| Crystal | Symmetry | Functional | Remark | ω<sub>max</sub>(Γ) [cm^-1] |
|---|---|---|---|---|
| Mn<sub>2</sub>FePtCo<sub>2</sub> | P4mm, tetragonal | MACE-MPA-0 (machine-learned potential) | without LO-TO splitting | 252 |